{"compound": "HgAg₂GeS₂Se₂", "space_group": "Fmm2", "system": "(110) slab, 5.8 Å thick", "method": "optPBE-vdW", "ionization energy [eV]": 5.91}
{"compound": "Eu₂O₂S", "space_group": "P3̄m1", "system": "(112̄0) slab, 5.8 Å thick", "method": "hybrid DFT (HSE06)", "ionization energy [eV]": 4.65}
{"compound": "double perovskite NbInSr₂O₆", "space_group": "P2₁/c", "system": "(010) slab, 8.6 Å thick", "method": "DFT (r2SCAN)", "ionization energy [eV]": 5.92}
{"compound": "Sn₃ZrSe₈", "space_group": "P2/m", "system": "two-dimensional structure, 1-layer slab", "method": "SOGGA", "ionization energy [eV]": 5.80}
{"compound": "TlF", "system": "(010) film, about 9 Å thick, with Cs for the outermost Tl", "method": "DFT (PBEsol)", "ionization energy [eV]": 4.33}
{"compound": "Ag2AlF5", "system": "(010) film, about 14 Å thick (on the ordered crystal's own axes), with Cl for the outermost F", "method": "DFT (PBEsol)", "ionization energy [eV]": 7.29}
{"compound": "SnGe3Se3Te", "space_group": "Cm", "system": "(010) surface, 8.1 Å film", "method": "DFT (PBEsol)", "ionization energy [eV]": 4.66}
{"compound": "Ga₂TeSe", "system": "neutral vacant Se site in a sheet, 32-site supercell", "method": "r2SCAN+D3(BJ)", "ionization energy [eV]": 5.43}
{"compound": "InLaOSe₂", "space_group": "P4/nmm", "system": "(100) slab, 4.1 Å thick", "method": "DFT (PBEsol)", "ionization energy [eV]": 5.25}
{"compound": "Ag₂BrI", "space_group": "P6₃mc", "system": "two-dimensional structure, 1-layer slab", "method": "PBE0@PBE", "remark": "doubtful", "ionization energy [eV]": 7.18}
{"compound": "Zn₂Sc₂O₅", "space_group": "P3̄m1", "system": "(101̄0) slab, 11.0 Å thick", "method": "optPBE-vdW", "ionization energy [eV]": 5.91}
{"compound": "BaZnGe", "system": "(11-20) film, about 9 Å thick, with Sr for the outermost Ba", "method": "DFT (r2SCAN)", "ionization energy [eV]": 3.64}
{"compound": "Cd₂MgSe₃", "space_group": "P3̄m1", "system": "(101̄0) slab, 10.3 Å thick", "method": "DFT (PBEsol)", "ionization energy [eV]": 5.00}
{"compound": "ZrHf₃S₈", "system": "substitutional Se impurity at the S site (next to 2 Hf and 1 Zr) in a sheet, 1 of 24 replaced", "method": "hybrid DFT (HSE06)", "ionization energy [eV]": 6.99}
{"compound": "NaCsPH", "space_group": "P3m1", "system": "(112̄0) slab, 15.2 Å thick", "method": "HISS", "ionization energy [eV]": 3.38}
{"compound": "Al₂Ga₃P₂Sb₃", "space_group": "R3m", "system": "(112̄0) slab, 6.2 Å thick", "method": "DFT (PBEsol)", "ionization energy [eV]": 5.02}
{"compound": "SnPtS3Se", "space_group": "Cm", "system": "sheet, 1 layer", "method": "r2SCAN+D3(BJ)", "remark": "doubtful", "ionization energy [eV]": 6.45}
{"compound": "MoTiGe₄", "space_group": "F222", "system": "(110) slab, 8.5 Å thick", "method": "HSEsol", "ionization energy [eV]": 4.38}
{"compound": "CoLiRb₂Cl₆", "space_group": "P3̄m1", "system": "(112̄0) slab, 6.8 Å thick", "method": "DFT (PBEsol)", "ionization energy [eV]": 5.69}
{"compound": "HfGeO4", "space_group": "Cmmm", "system": "(010) surface, 9.9 Å film", "method": "HSE06@PBE", "ionization energy [eV]": 8.20}
{"compound": "Hg2ZnS3", "space_group": "Cmc21", "system": "(010) surface, 7.0 Å film", "method": "hybrid DFT (HSE06)", "ionization energy [eV]": 6.22}
{"compound": "NaF₃", "space_group": "R3̄m", "system": "(112̄0) slab, 3.7 Å thick", "method": "DFT (r2SCAN)", "ionization energy [eV]": 8.80}
{"compound": "Ag₂CaSe₂", "space_group": "P3̄m1", "system": "(112̄0) slab, 6.4 Å thick", "method": "hybrid DFT (HSE06)", "ionization energy [eV]": 5.23}
{"compound": "Cs₂PoCl₂Br₄", "space_group": "I4/mmm", "system": "(101) slab, 12.5 Å thick", "method": "DFT (r2SCAN)", "ionization energy [eV]": 6.60}
{"compound": "Sr3SSe2", "space_group": "P-3m1", "system": "(11-20) surface, 4.3 Å film", "method": "hybrid DFT (HSE06)", "ionization energy [eV]": 5.18}
{"compound": "Ni₂Ge₃O₈", "space_group": "C2/m", "system": "(100) slab, 14.1 Å thick", "method": "DFT (r2SCAN)", "ionization energy [eV]": 5.54}
{"compound": "TeSe", "space_group": "P2₁2₁2₁", "system": "(010) slab, 6.6 Å thick", "method": "hybrid DFT (HSE06)", "remark": "doubtful: this k-mesh is coarse for a metal", "ionization energy [eV]": 4.99}
{"compound": "GaNaK₂As₂", "system": "(010) thin film, thickness: approx. 7 Å", "method": "PBEsol+D3(BJ)", "ionization energy [eV]": 2.26}
{"compound": "HfMgAs₂", "space_group": "R3m", "system": "(112̄0) slab, 3.8 Å thick", "method": "r2SCAN+SOC", "ionization energy [eV]": 5.24}
{"compound": "Mg2AgGaS4", "space_group": "I-42m", "system": "(100) surface, 5.7 Å film", "method": "hybrid DFT (HSE06)", "ionization energy [eV]": 6.83}
{"compound": "MgBa₂P₂", "space_group": "Cmc2₁", "system": "(100) slab, 6.6 Å thick", "method": "BEEF-vdW", "ionization energy [eV]": 3.42}
{"compound": "FrLuSe2", "space_group": "R-3m", "system": "(11-20) surface, 8.2 Å film", "method": "mBEEF", "ionization energy [eV]": 4.46}